1. gaseous Y(NHMe)3: PBE0-D3(BJ) d_Y-N (central atom-ligand bond) 2.150 Å, IAO atomic charge at the Y center 1.31 e, QTAIM charge on the central Y 2.10 e